otherwise H-covered GaN(0001), strained by +1.5% in its plane, reaction NH2* + H* → NH3(g) (recombinative desorption) at two neighbouring top atoms (Ga-NH2 and Ga-H), H on three top atoms in four, 1.08 nm² cell; transition-state theory on rev-vdW-DF2//r2SCAN+rVV10 (remark: r2SCAN+rVV10 missed its lab check on barriers; the products lie above the transition state); log10[k(700 °C)/s⁻¹] 6.9; log10[k(900 °C)/s⁻¹] 7.9; log10[k(1100 °C)/s⁻¹] 8.6
surface reaction CH3N(C)CHCH_ads → CH3N(C)CHC_ads + H_ads on CoAl(110), Al/Co termination; RPBE//rev-vdW-DF2 (remark: not checked against measurements; the program warned about an electronic state); energy of reaction with all species adsorbed separately -0.36 eV
amorphous SiO2 surface with an OH density of 4.1 nm⁻², reaction [C4H9O3P]H* + MoOCl4 → [C4H9O3P]MoOCl3* + HCl at a full inhibitor layer of butylphosphonic acid (bound by BuPO3H2 + OH* → PC4H10O3* + H2O; 3.4 per nm²), surface cell area 1.45 nm², p = 10 Pa; transition-state theory on optB88-vdW//r2SCAN+rVV10 (remark: not checked against measurements; an unconfirmed saddle; one patch of a glass that a learned potential made; the slab has a lower form; with estimated vibrations); Arrhenius activation energy referenced to the adsorbed state at 400 °C 0.81 eV; log10 of the first-order rate constant for reaction of the adsorbed species, in s⁻¹, at 400 °C 6.5; log10 of the reaction probability per surface collision at 400 °C -4.4
gaseous BCl3(NMe3), name: trichloro(trimethylamine)boron; B2GP-PLYP-D3(BJ)//ωB97X-D3(BJ) (remark: not checked against measurements; the ion is at best metastable; a dipole-bound anion wouldn't show in this basis); adiabatic electron affinity (anion is a weakly bound complex of fragments) -0.67 eV
bare (110)-oriented tungsten surface, surface W atom (bonded to 10 W, and to Hf of the adsorbate; level with the adsorbate-free surface's top heavy atom) beside the adsorbed product of the step HfCl4 → HfCl3* + Cl*, at a coverage of 0.88/nm²; PBEsol ΔSCF on r2SCAN+rVV10 geometries (remark: its lab check passed, but had no case like this; the product may have lower forms); W 4f7/2 core-electron binding energy (CEBE) from EF on a scale anchored to one measured line 30.91 eV; ΔEB(W 4f7/2) relative to the substrate line -0.48 eV
a-InGaZnO (In:Ga:Zn = 4:2:3), O atom (bonded to 3 In; 1.78 Å from the defect) at interstitial H (charge +1; as a hydroxyl; nearest metals Zn at 2.3 Å, Zn at 2.4 Å, Zn at 2.8 Å, In at 2.9 Å and Zn at 2.9 Å); HSE06 on r2SCAN geometries (remark: such values missed their lab check; a learned potential made the glass); ¹⁷O quadrupolar coupling constant C_Q 3.20 MHz
surface reaction CH3NC(CH3)(O)NCH3_ads → CH3NC(CH3)O_ads + CH3N_ads over Ir(111); RPBE//rev-vdW-DF2; activation barrier relative to the adsorbed reactant 0.29 eV
a-InGaZnO (In:Ga:Zn = 3:1:2), In atom (bonded to 5 O; to 6 O without the defect; 2.42 Å from the defect) at an O vacancy holding two H (charge 0; as two H on metals; the missing O was bonded to 2 In and 1 Ga; nearest metals Ga at 1.8 Å, In at 2.1 Å, In at 2.4 Å, Ga at 3.4 Å and Zn at 3.5 Å); LAK on r2SCAN geometries (remark: such values missed their lab check, which had only other elements; a learned potential made the glass); ¹¹⁵In NMR quadrupolar coupling parameter C_Q -193 MHz
V_O containing one H in amorphous In_2Ga_3Zn_1O_x, site mean, EF set to the CBM, μ values = ½E(O2) and ½E(H2); r²SCAN (remark: a learned potential made the glass; not checked against measurements); formation energy in charge state +1 3.24 eV
single Ru atom adsorbed on a pseudomorphic W single layer on Ru(0001); GGA-PBEsol (remark: the same calculation in r2SCAN+rVV10 missed its lab check on metal adatoms; the added element's arrangement is assumed); adatom adsorption energy, E_ads = E(slab+atom) − E(slab) − E(atom) -7.518 eV
unsupported 2-cation-layer Hf0.5Zr0.5O2 (110) slab cleaved from the tetragonal P42/nmc phase, hafnium and zirconium occupying alternate planes, nothing adsorbed, symmetry not allowed to lower, indexed using cell edges of 3.6, 3.6 and 5.2 Å; one-shot HSE06 on r2SCAN+rVV10 orbitals and geometries (remark: not checked against measurements); energy of the uncleaved crystal above the bulk monoclinic phase (space group P21/c) 125.9 meV per cation
Si(100)-(2×1), with one OH and one H on each dimer, and every OH on the same side of the row, inhibitor layer of aniline (bound by aniline → C6H6N* + H*, opening a bond of the surface), 1.18 nm² cell; rev-vdW-DF2//r2SCAN+rVV10 (remark: r2SCAN+rVV10 missed its lab check on layers' densities and losses; this layer may not form); reaction energy per additional molecule on increasing the coverage from 0 to 0.8 nm⁻² -0.73 eV; reaction energy per additional molecule on increasing the coverage from 0.8 to 1.7 nm⁻² -0.89 eV; reaction energy per additional molecule on increasing the coverage from 1.7 to 2.5 nm⁻² -0.55 eV; reaction energy per additional molecule on increasing the coverage from 2.5 to 3.4 nm⁻² 0.44 eV
w-Ga0.75Sc0.25N with mutually compensating cation and nitrogen vacancies (2.08% and 2.08% of the respective sublattices), fully relaxed, single Ga35Sc12N47 SQS; r2SCAN+rVV10 (remark: not checked against measurements); piezoelectric coupling coefficient kt^2 6.4 %
1T-NiTe2 (P-3m1), after r2SCAN structural relaxation; PBEsol + Boltzmann transport with a constant relaxation time (remark: the same calculation in r2SCAN missed its lab check on Hall coefficients for a constant mean free path; without dispersion, so weakly bound layers or chains may lie too far apart; a component's sign depends on the scattering that is assumed); ordinary RH at 295 K (H ∥ a, low-field limit, negative if electron-like) -0.488 ×10⁻¹⁰ m³/C; RH (ordinary, B → 0, B ∥ c, T = 295 K, negative if electron-like) -0.857 ×10⁻¹⁰ m³/C; orientation-averaged normal Hall coefficient at 295 K (low field, negative for n-type conduction) -0.611 ×10⁻¹⁰ m³/C
cyclo[CH2CHCHCHCHCHCHCH] adsorbed on Si-terminated PtSi(011) (axes b < a < c); optB88-vdW//rev-vdW-DF2 (remark: the same calculation in rev-vdW-DF2 missed its lab check); E_form using CH4 gas and H2 gas as references 7.50 eV
a-Si3N4 with an areal density of 4.3 per nm² for NH2 and 4.3 per nm² for NH, Mo(CO)6 adsorbed on a full inhibitor layer of benzotriazole (bound by benzotriazole + NH2* → C6H4N3* + NH3; 3.4 per nm²), surface cell area 1.16 nm², p = 10 Pa; transition-state theory on rev-vdW-DF2//r2SCAN+rVV10 (remark: not checked against measurements; one patch of a glass that a learned potential made; the slab has a lower form; with estimated vibrations); log10 of the fractional coverage of physisorbed or chemisorbed intact molecules in equilibrium with the gas at 250 °C, not counting reactions -8.5
fluorinated anatase TiO2(101), with 10.3 F per nm², reaction Ti(acac)2* + 2 F* → Ti vacancy + TiF2(acac)2(g) at a top Ti atom (originally bonded to 4 O and 2 F), 1.16 nm² cell; r2SCAN+rVV10 (remark: not checked against measurements; crowded by its periodic images); energy change on desorption of the etch product 3.46 eV
one vanadium atom on an unsupported, defect-free monolayer of 1H-WSe2; RPBE on r2SCAN+rVV10 geometries (remark: the same calculation in r2SCAN+rVV10 missed its lab check; the top is a crossing of two electronic states); ETS − E_free atom for penetration through the sheet 0.05 eV
elementary step CH2C(CH)N* + * → CH2CN* + CH* on Si-terminated TaSi2(10-12); RPBE//rev-vdW-DF2 (remark: not checked against measurements); energy of reaction with all species adsorbed separately 0.18 eV
heavily doped InAs (F-43m) with 1.56% substitution of In by Ge ([Ge] = 2.8×10²⁰ cm⁻³), regular array of uncharged dopant atoms, r2SCAN+rVV10-optimized cell of the undoped host, spin-orbit effects omitted; TASK on r2SCAN geometries (remark: not checked against measurements; the sampled k-points may miss some valleys); Fermi energy above the conduction band edge for jellium doping of the pure host to the same electron density 1.133 eV
Co substituting for Ru at the Σ5 (310)[001] symmetric tilt grain boundary in CsCl-type RuAl, substituting for Ru 1.7 Å from the boundary plane, one solute atom per 0.84 nm²; r²SCAN (remark: not checked against measurements); solute segregation energy, referenced to a substitutional site in bulk RuAl (negative values favour segregation) 0.03 eV
In-doped, O-deficient tetragonal ZrO2 (P42/nmc) with In on 6.25% of cation sites and compensating vacancies on 1.56% of O sites, fully relaxed, single Zr30In2O63 SQS; LDA (remark: not checked against measurements); mean optical dielectric constant 5.55
amorphous LaAlO3, reaction La-O + HF → La-F + H-O of one molecule with one La-O bond, lowest found in a search over such bonds; rev-vdW-DF2 on r2SCAN+rVV10 geometries (remark: the same calculation in r2SCAN+rVV10 missed its lab check on reaction energies; a learned potential made the glass; the search is unsure in glasses with a metal; the attacked bond doesn't fully break); reaction energy relative to the gas-phase molecule and the pristine glass (negative = exothermic) -2.29 eV
amorphous HfO2 surface with an OH density of 6.7 nm⁻², reaction [C4H10O3P]H* + MoCl5 → [C4H10O3P]MoCl4* + HCl at a full inhibitor layer of butylphosphonic acid (bound by BuPO3H2 + OH* → PC4H10O3* + H2O; 3.3 per nm²), surface cell area 1.19 nm², p = 10 Pa; transition-state theory on rev-vdW-DF2//r2SCAN+rVV10 (remark: not checked against measurements; an unconfirmed saddle; one patch of a glass that a learned potential made; the separated products may be too high; with estimated vibrations); log10 of the net rate per site in s⁻¹ at 250 °C, for this reaction in the absence of competing ones -4.3; log10 of the net rate per site in s⁻¹ at 400 °C, for this reaction in the absence of competing ones -3.4; log10 of the net rate per site in s⁻¹ at 550 °C, for this reaction in the absence of competing ones -2.9